Calculations on Ru₄IrRh₃Co₆ [Pm, #6] with PET-OMat-S (machine-learned potential) yield a transverse wave speed c_T in a polycrystalline solid of 3.296 km/s and a Debye temperature from elastic constants of 464.4 K.
Calculations on Fe₉AlGa₂ [Immm, #71] with PET-OMat-S (machine-learned potential) yield a transverse wave speed c_T in a polycrystalline solid of 2.314 km/s and a Debye temperature from elastic constants of 339.2 K.
Calculations on Y₃ScAl₂N₆ [C2/m, #12] with MACE-MPA-0 (machine-learned potential) yield a transverse wave speed c_T in a polycrystalline solid of 4.258 km/s and a Debye temperature from elastic constants of 603.9 K.
Calculations on HfZrIr₆Ge₈ [Cm, #8] with PET-OMat-S (machine-learned potential) yield a transverse wave speed c_T in a polycrystalline solid of 1.978 km/s and a Debye temperature from elastic constants of 257.1 K.
Calculations on In₆Se₃S₅ [Cm, #8] with PET-MAD-S 1.6 (machine-learned potential) yield a transverse wave speed c_T in a polycrystalline solid of 1.670 km/s and a Debye temperature from elastic constants of 191.1 K.
With PET-OMAD-S (machine-learned potential), we obtain for Ba₃Zn₂Sn₂Pb₂ [Cm, #8] a transverse wave speed c_T in a polycrystalline solid of 1.734 km/s and a Debye temperature from elastic constants of 179.0 K.
With GAM, we obtain for ZnCdSn₂Sb₄ [I4̄, #82] a transverse wave speed c_T in a polycrystalline solid of 1.917 km/s and a Debye temperature from elastic constants of 191.1 K.
Calculations on Cs₂PdSe₂ [Pbam, #55] with PBEsol yield a transverse wave speed c_T in a polycrystalline solid of 1.432 km/s and a Debye temperature from elastic constants of 151.5 K.
Calculations on SrCa3Sc2Ag8Ge6 [Fmm2] with PET-MAD-S 1.6 (machine-learned potential) yield a transverse wave speed c_T in a polycrystalline solid of 2.030 km/s and a Debye temperature from elastic constants of 243.6 K.
With PBEsol, we obtain for Hf₅ZrCo₄ [P4/mmm, #123] a transverse wave speed c_T in a polycrystalline solid of 2.102 km/s and a Debye temperature from elastic constants of 276.8 K.
With PET-OMAD-S (machine-learned potential), we obtain for Zn₄SbPN₆ [Cm, #8] a transverse wave speed c_T in a polycrystalline solid of 3.601 km/s and a Debye temperature from elastic constants of 528.0 K.
Calculations on Hf₄Ti₂PdSb [Pm, #6] with PET-OMat-S (machine-learned potential) yield a transverse wave speed c_T in a polycrystalline solid of 2.130 km/s and a Debye temperature from elastic constants of 262.9 K.
Calculations on InGa₃P₃As [Pm, #6] with r2SCAN yield a transverse wave speed c_T in a polycrystalline solid of 3.213 km/s and a Debye temperature from elastic constants of 378.0 K.
Calculations on LiZnCdGaSe₄ [I4̄, #82] with MACE-MPA-0 (machine-learned potential) yield a transverse wave speed c_T in a polycrystalline solid of 1.991 km/s and a Debye temperature from elastic constants of 225.1 K.
Calculations on AgRh₃Pt₅ [Fmm2, #42] with r2SCAN yield a transverse wave speed c_T in a polycrystalline solid of 2.218 km/s and a Debye temperature from elastic constants of 301.2 K.
Calculations on La₂TaNbO₈ [Cm, #8] with MACE-MPA-0+D3(BJ) (machine-learned potential) yield a transverse wave speed c_T in a polycrystalline solid of 2.843 km/s and a Debye temperature from elastic constants of 395.0 K.
With SevenNet-0 (machine-learned potential), we obtain for Be₄Fe₃RuSi₄ [Imm2, #44] a transverse wave speed c_T in a polycrystalline solid of 3.480 km/s and a Debye temperature from elastic constants of 535.3 K.
With PBEsol, we obtain for Li₄ZrTiO₆ [C2, #5] a transverse wave speed c_T in a polycrystalline solid of 4.449 km/s and a Debye temperature from elastic constants of 699.7 K.
With r2SCAN, we obtain for Zr₄Ta₂Si₄C [C2/m, #12] a transverse wave speed c_T in a polycrystalline solid of 2.759 km/s and a Debye temperature from elastic constants of 344.8 K.
With EAM (force field), we obtain for Fe3CoPt2Ni6 [Pm] a transverse wave speed c_T in a polycrystalline solid of 2.197 km/s and a Debye temperature from elastic constants of 327.2 K.
Calculations on HfZr7N4 [P3m1] with PET-OMAD-S (machine-learned potential) yield a transverse wave speed c_T in a polycrystalline solid of 3.139 km/s and a Debye temperature from elastic constants of 414.7 K.
With PBEsol, we obtain for Cd₃Al₂GaBi₃Te₃ [Cm, #8] a transverse wave speed c_T in a polycrystalline solid of 1.716 km/s and a Debye temperature from elastic constants of 178.2 K.
With MACE-MPA-0 (machine-learned potential), we obtain for V₂WSiGe₅ [P1, #1] a transverse wave speed c_T in a polycrystalline solid of 3.708 km/s and a Debye temperature from elastic constants of 501.1 K.
Calculations on Cs2KRbTeSe5 [Cm] with PET-OMAD-S (machine-learned potential) yield a transverse wave speed c_T in a polycrystalline solid of 1.383 km/s and a Debye temperature from elastic constants of 141.3 K.
Calculations on SrCaY₄O₈ [Amm2, #38] with SevenNet-0 (machine-learned potential) yield a transverse wave speed c_T in a polycrystalline solid of 2.827 km/s and a Debye temperature from elastic constants of 384.1 K.
With r2SCAN, we obtain for Ta₃Cu₂AuZn₆ [Cmmm, #65] a transverse wave speed c_T in a polycrystalline solid of 2.305 km/s and a Debye temperature from elastic constants of 313.9 K.
With PET-OMat-S (machine-learned potential), we obtain for Sc₄Ni₆SiGe [P3̄m1, #164] a transverse wave speed c_T in a polycrystalline solid of 3.376 km/s and a Debye temperature from elastic constants of 463.8 K.
With MACE-MPA-0 (machine-learned potential), we obtain for Sr₁₂Ag₃Pt [R3̄, #148] a transverse wave speed c_T in a polycrystalline solid of 1.491 km/s and a Debye temperature from elastic constants of 138.1 K.
Calculations on Y6AsP4Bi [C2/m] with PET-OMAD-S (machine-learned potential) yield a transverse wave speed c_T in a polycrystalline solid of 2.986 km/s and a Debye temperature from elastic constants of 344.0 K.
Calculations on Ga₂B₃P₅ [Cm, #8] with PET-OMat-S (machine-learned potential) yield a transverse wave speed c_T in a polycrystalline solid of 4.790 km/s and a Debye temperature from elastic constants of 639.8 K.
With r2SCAN, we obtain for WMo₃P₆SbAs [Cm, #8] a transverse wave speed c_T in a polycrystalline solid of 4.016 km/s and a Debye temperature from elastic constants of 526.1 K.
With MACE-MPA-0+D3(BJ) (machine-learned potential), we obtain for Li2AgI3 [Cmc21] a transverse wave speed c_T in a polycrystalline solid of 0.936 km/s and a Debye temperature from elastic constants of 99.21 K.